Computed values

elementary step *CH3NH → *CH3N + *H on the Ni/Si-terminated (010) facet of NiSi in the cell setting with b < a < c; r2SCAN+rVV10//rev-vdW-DF2 (remark: the same calculation in rev-vdW-DF2 missed its lab check); activation barrier from the adsorbed reactant: 1.12 eV